Computed values

We ran CCSD(T)//ωB97X-D3(BJ) on the gas-phase dissociative ionization e⁻ + Sn(vinyl)2 → Sn(vinyl)⁺ + C2H3 + 2 e⁻ (remark: not checked against measurements) and found that its minimum energy thermochemically required for the reaction at 0 K is 9.55 eV.
When the gas-phase dissociative ionization e⁻ + SnMe3(OiPr) → SnMe3⁺ + OiPr + 2 e⁻ is calculated with ωB97M-V//ωB97X-D3(BJ) (remark: not checked against measurements), the minimum energy thermochemically required for the reaction at 0 K is 9.87 eV.
We ran ωB97M-V//ωB97X-D3(BJ) on dissociative electron attachment to gas-phase Al(OH)2 forming OH⁻ and Al(OH) (remark: not checked against measurements) and found that its minimum energy thermochemically required for the reaction at 0 K is 1.46 eV.
We ran B2GP-PLYP-D3(BJ)//ωB97X-D3(BJ) on the gas-phase dissociative ionization e⁻ + WOCl4(NCMe) → WCl4(NCMe) + O⁺ + 2 e⁻ (NCMe: acetonitrile) (remark: not checked against measurements) and found that its minimum energy thermochemically required for the reaction at 0 K is 19.75 eV.
We ran PBE0-D3(BJ)//ωB97X-D3(BJ) on the gas-phase dissociative electron attachment e⁻ + HfCl4(SMe2) → HfCl4⁻ + Me2S (remark: not checked against measurements) and found that its minimum energy thermochemically required for the reaction at 0 K is -0.32 eV.
When the gas-phase ion-pair formation e⁻ + SbHMe2 → SbHMe⁺ + CH3⁻ + e⁻ is calculated with CCSD(T)//ωB97X-D3(BJ) (remark: not checked against measurements), the minimum energy thermochemically required for the reaction at 0 K is 10.36 eV.
When the gas-phase dissociative electron attachment e⁻ + MnCp(NH2) → MnCp⁻ + NH2 is calculated with ωB97M-V//ωB97X-D3(BJ) (remark: not checked against measurements), the minimum energy thermochemically required for the reaction at 0 K is 2.63 eV.
We ran r2SCAN-D4//ωB97X-D3(BJ) on the gas-phase EI fragmentation pathway CH2FCF3 + e⁻ → CF3CHF + H⁺ + 2e⁻ (parent molecule: 1,1,1,2-tetrafluoroethane) and found that its minimum energy thermochemically required for the reaction at 0 K is 17.68 eV.
We ran B2GP-PLYP-D3(BJ)//ωB97X-D3(BJ) on e + GeBrI2 → Br + GeI2+ + 2e (dissociative ionization, gas phase) (remark: not checked against measurements) and found that its minimum energy thermochemically required for the reaction at 0 K is 10.54 eV.
When the gas-phase DEA reaction MoH3 + e⁻ → MoH2 + H⁻ is calculated with PBE0-D3(BJ)//ωB97X-D3(BJ) (remark: not checked against measurements), the minimum energy thermochemically required for the reaction at 0 K is 1.75 eV.
When the dipolar dissociation (DD) channel e⁻ + ReO(NH2) → [NH2]⁻ + [ReO]⁺ + e⁻ (gas phase) is calculated with r2SCAN-D4//ωB97X-D3(BJ) (remark: not checked against measurements; a ground state's spin is unsure), the minimum energy thermochemically required for the reaction at 0 K is 12.09 eV.
When the dipolar dissociation (DD) channel e⁻ + SiH(CF3) → [CF3]⁻ + [SiH]⁺ + e⁻ (gas phase) is calculated with ωB97M-V//ωB97X-D3(BJ) (remark: not checked against measurements), the minimum energy thermochemically required for the reaction at 0 K is 9.03 eV.
We ran ωB97M-V//ωB97X-D3(BJ) on the gas-phase dissociative electron attachment e⁻ + Mg(iPr-amd) → Mg + iPr-amd⁻ (iPr-amd: N,N'-diisopropylacetamidinato) (remark: not checked against measurements) and found that its minimum energy thermochemically required for the reaction at 0 K is 0.38 eV.
We ran PBE0-D3(BJ)//ωB97X-D3(BJ) on the gas-phase dissociative ionization e⁻ + WCl5(SMe) → WCl5⁺ + SMe + 2 e⁻ (remark: not checked against measurements) and found that its minimum energy thermochemically required for the reaction at 0 K is 10.00 eV.
When the gas-phase dissociative ionization e⁻ + Ru(CO) → Ru⁺ + CO + 2 e⁻ is calculated with B2GP-PLYP-D3(BJ)//ωB97X-D3(BJ) (remark: not checked against measurements; an atom's spin-orbit lowering may be too small), the minimum energy thermochemically required for the reaction at 0 K is 9.32 eV.
We ran B2GP-PLYP-D3(BJ)//ωB97X-D3(BJ) on the gas-phase dissociative electron attachment e⁻ + V(O)Me → VO⁻ + CH3 (remark: not checked against measurements; spin-contaminated) and found that its minimum energy thermochemically required for the reaction at 0 K is 1.28 eV.